4H-carborundum, complex of an interstitial F atom and a vanadium substitutional on Si, 4H crystal, hexagonal (h) silicon lattice site, Q = -1, electron spin 1/2, roughly Cs defect geometry by PBEsol on HSE06 geometries (remark: a mean over unlike nuclei or directions) => spin population summed over all C atoms -0.02 electrons, spin population summed over all F atoms 0.01 electrons, spin population summed over all Si atoms 0.10 electrons, spin population summed over all V atoms 0.90 electrons